DFT results

Zr7NbW (space group R3, no. 146); DFT-r2SCAN; bulk modulus 98 GPa
Sr4La4Al6WSiO24 (space group Cmmm, no. 65); DFT-r2SCAN; calculated bandgap energy 2.73 eV
MnPt3O4 (space group Pm-3n, no. 223); r2SCAN+U, with independent particles; film extinction coefficient at 365 nm 1.38; real part of the film's complex refractive index at 365 nm 2.74
GaAlTeSe (space group P63mc), carriers: holes; full matrix elements in PBEsol, on HSE06's bands; full-matrix-element hole mobility 110 cm²/Vs